DFT results

Compound & Space group & Case & Theory & Remark & Result \\
\hline
hexagonal Zr₃O & P6₃22, no. 182 & biaxially strained by +0.5% in the (10-10) plane & r2SCAN & doubtful: the average over energy may be far from the value at the Fermi level itself, and can even change the other way & density of states within about 0.2 eV of the Fermi level 0.625 states/eV per atom \\
rhombohedral Ti₂ZrHfN₄ & R3m, no. 160 & biaxially strained by +1% in the (0001) plane & PBE & - & density of states within about 0.2 eV of the Fermi level 0.360 states/eV per atom; energy relative to the unstrained cell 3.007 meV/atom; mean in-plane stress, positive in tension 4.576 GPa \\
tetragonal RuZrSr₂O₆ & P4/mmm, no. 123 & - & AM05 & not the ground state & density of states within about 0.2 eV of the Fermi level 0.468 states/eV per atom \\
tetragonal Be₂Li₂CTe & P4mm, no. 99 & at 15 gigapascals & r2SCAN+D3(BJ) & - & density of states within about 0.2 eV of the Fermi level 0.165 states/eV per atom \\
tetragonal NaInO & P4/mmm, no. 123 & biaxially strained by +1.5% in the (110) plane & PBE & - & density of states within about 0.2 eV of the Fermi level 0.222 states/eV per atom; energy relative to the unstrained cell 3.259 meV/atom; mean in-plane stress, positive in tension 1.992 GPa \\
rhombohedral YLa & R3m, no. 160 & - & AM05 & - & density of states within about 0.2 eV of the Fermi level 1.559 states/eV per atom \\
Mo3CrN4 & P-6m2 & - & optB88-vdW & - & density of states within about 0.2 eV of the Fermi level 0.516 states/eV per atom \\
tetragonal Mo₂TaHf & P4/mmm, no. 123 & - & r2SCAN & - & density of states within about 0.2 eV of the Fermi level 1.174 states/eV per atom; mean Fermi velocity 4.803 10⁵ m/s \\